1. gas-phase ligand exchange W((CH3)3CN)2(N(CH3)2)2 + AlH3 → WH((CH3)3CN)2(N(CH3)2) + AlH2(N(CH3)2): ωB97M-V//ωB97X-D3(BJ) (ωB97X-V for some structures) Eckart tunnelling factor κ at 100 °C for the highest TS 1, Eckart tunnelling factor κ at 200 °C for the highest TS 1, Eckart tunnelling factor κ at 300 °C for the highest TS 1, Eckart tunnelling factor κ at 400 °C for the highest TS 1